Calculated properties

## Ga2AlAs3 in Imm2, (010) surface, 18.1 Å film
r2SCAN results
specific surface energy: 0.70 J m-2

## IrPt in C2/m, (1 0 0) face, thickness t = 13.5 Å
PBE results
specific surface energy: 1.83 J m-2

## WMo2 in Fmmm, (0 1 0) face, thickness t = 4.5 Å
EAM (force field) results
specific surface energy: 2.30 J m-2

## beta-Si3N4 in P63/m, (0001) surface, 7.3 Å film
PBE results
remark: doubtful: it includes the strain energy of another functional's geometry
specific surface energy: 2.68 J m-2
observed: Si3N4 (phase not stated): mean surface energy = 1.8 J/m² (powder, clean, not oxidised)

## HfTiGe2Si2 in C2, (1 0 0) face, thickness t = 6.5 Å
PBE results
remark: doubtful: it includes the strain energy of another functional's geometry
specific surface energy: 1.55 J m-2

## LiYAlSi2 in Imm2, (1 0 0) face, thickness t = 4.0 Å
PBE results
specific surface energy: 0.97 J m-2

## Na3LiAgCl3Br2 in Imm2, (1 0 0) face, thickness t = 6.0 Å
PET-OMat-S (machine-learned potential) results
specific surface energy: 0.29 J m-2

## YScIn2N4 in C2/m, (0 1 0) face, thickness t = 8.3 Å
MACE-MPA-0+D3(BJ) (machine-learned potential) results
specific surface energy: 2.12 J m-2